[LC-ωPBE-D3(BJ)/SMD//B3LYP-D4 with no outer waters] aqueous conversion of [Fe(C5H7O2)(H2O)4]⁺ (octahedral, quintet, ligand bound by 2 carbonyl O) to [Fe(C5H7O2)(H2O)3]⁺ (trigonal bipyramidal, quintet, ligand bound by 2 carbonyl O), balanced by liquid water; ligand, in any protonation state: acetylacetonate (remark: not checked against measurements): ΔG° at 25 °C = 8.6 kJ mol⁻¹
[rev-vdW-DF2] the reaction MoO2Cl2* → MoO2Cl* + Cl* on Mo(110) precovered with 10.7 H per nm², 1.12 nm² cell (remark: this method missed its lab check on clean surfaces' barriers; the layer rearranges into a higher form than its reference, and a lower one may exist; it may split as it lands): transition-state energy relative to the adsorbed reactant = 0.43 eV
[r2SCAN+rVV10] hydroxylated wurtzite ZnO(0001) (5.6 bridging OH/nm²), band of the rock of CH3 bonded to Si (mixed with the antisymmetric Si-C stretch of CH3 bonded to Si; the 2nd highest in wavenumber of 3 such; 2 modes per cell) at the reacting site after the step O-H* + SiMe3(NMe2) → O-SiMe3* + HNMe2, supercell cross-section 1.1 nm² (remark: such values missed their lab check in r2SCAN+rVV10; the slab has an unscreened polarization field; the product may have lower forms): intensity-weighted harmonic frequency ΣI_iω_i/ΣI_i = 746 cm⁻¹, harmonic wavenumber ν̃ of the deuterated analogue (D instead of H) = 607 cm⁻¹
[ωB97X-D3(BJ)] the reactant complex of the gas-phase reaction MoO2Br2 + Si(NH2)(OSiH3)3 → MoO2(NH2)Br + SiBr(OSiH3)3, singlet; second reactant: a molecular model of an amino group on oxide; surface modeled: silicon oxynitride: length of the Mo–Br bond that is cleaved in the reaction = 2.50 Å, Mayer bond order of the reaction's scissile Mo–Br bond = 0.93, length of the Si–N bond that is cleaved in the reaction = 1.76 Å, Mayer bond order of the reaction's scissile Si–N bond = 1.06, Mo–N separation for the bond created by the reaction = 2.36 Å, Mayer bond order (MBO) of the Mo–N bond created during the reaction = 0.41